Calculated properties

Compound; Space group; Case; Theory; Result
monoclinic Hf2Ti7VN10; Pm; -; DFT-r2SCAN; "density 7.36 g/cm³; energy above competing phases 25 meV/atom; cohesive energy 6.76 eV/atom; states at Fermi level 0.32 per eV per atom"
CaPt3Ti4O12; Im-3; -; DFT-HSE06; energy of formation -2.26 eV/atom
triclinic Ca3Ag8BeV16O48; P1; -; r2SCANh; "density 4.00 g/cm³; energy above competing phases 24 meV/atom"
Ru4ZnSi3; P4/mmm; (100) surface; DFT-r2SCAN; surface energy 1.99 J/m2
monoclinic Ni5Si4(11-3) surface; P21/m; non-spin-polarized; DFT-r2SCAN; work function 4.74 eV
cubic Ce4Tc7Ge6; Im-3m; -; DFT-r2SCAN; energy of formation -0.47 eV/atom
trigonal NiCu2Be3; P-3m1; -; DFT-r2SCAN; energy of formation -0.21 eV/atom
orthorhombic CeTh7O16; Fmmm; -; DFT-r2SCAN; "shear modulus 91 GPa; Young's modulus 237 GPa"
orthorhombic Rb2PaTaO6; Imma; -; DFT-HSE06; calculated band gap 4.07 eV
Al3VO6; Pna21; -; DFT-r2SCAN; calculated band gap 1.04 eV
orthorhombic ZnBe4S5; Cmc21; -; DFT-r2SCAN; "electrons' distance to the next band at their edge 0.10 eV; holes' least distance to the next band, among the states near their edge 0.00 eV; hole mass in the lightest direction 0.89 mₑ; hole mass in the heaviest direction 1.45 mₑ; distance from the holes' edge to the other spin's 0.00 eV; holes' distance to the next band at their edge 0.00 eV"
cubic Sr8Hf3Ge5O24; Pm-3m; -; DFT-r2SCAN; calculated band gap 3.64 eV